Crystal; Symmetry; System; Functional; Remark; Result; observed
CeFeSi; P4/nmm; +2.25% biaxial strain in the (001) plane, other dimensions held; DFT-PBEsol; -; "⟨d_NN⟩ 2.528 Å; minimum distance from Fe to its nearest neighbors 2.355 Å; longest Fe–X distance (X = first-shell neighbor) 2.355 Å"; -
BaCu3O4; Cmmm; -; hybrid DFT (HSE06); doubtful; maximum spin magnetic moment on a single atom 0.647 Bohr magnetons; -
Pb3MoO6; C2/m; -3% biaxial strain in the (001) plane, other dimensions held; WC; -; calculated band gap 0.90 eV; -
shandite-type In2Ni3Se2; -; -; r2SCAN+rVV10; -; density of states within about 0.2 eV of the Fermi energy 0.509 states/eV per atom; -
perovskite F3KZn; -; -1.2% biaxial strain in the (110) plane; DFT-PBEsol; -; total (electronic + ionic) dielectric constant 9.3; unstrained F3KZn (Pm-3m): static permittivity = 8.85
AlCa2Pd2; Fdd2; -; PET-OMat-S (machine-learned potential); -; volume per atom 22.4 Å^3/atom; -
A-type O3Y2; P-3m1; -3% uniaxial strain along [11-20]; hybrid DFT (HSE06); -; calculated band gap 5.79 eV; unstrained O3Y2 (Ia-3): band gap = 5.5 eV
GdGe2MnRu; I-4m2; +3% biaxial strain in the (001) plane; mBEEF; -; "density of states within about 0.2 eV of the Fermi energy 0.292 states/eV per atom; spin polarisation of the electronic states near the Fermi level -31.41 %; maximum spin magnetic moment on a single atom 6.971 Bohr magnetons"; -
Ta3TiC2Pb2; P3m1; on the lattice of Ta3TiC2Ge2; HSEsol; -; density of states within about 0.2 eV of the Fermi energy 0.257 states/eV per atom; -
InPt2U; I4/mmm; +3% biaxial strain in the (001) plane; DFT-PBEsol; -; magnetization M 0.00 μB/atom; -
C10Cl8; P21/c; -; DSH; -; calculated band gap 4.18 eV; -
GeMn2; P63/mmc; -; DFT-PBEsol; -; "cell parameter a 4.112 Å; cell parameter along the c axis 4.979 Å; mass density 8.315 g/cm^3; ⟨d_NN⟩ 2.412 Å; minimum distance from Mn to its nearest neighbors 2.374 Å; longest Mn–X distance (X = first-shell neighbor) 2.680 Å"; -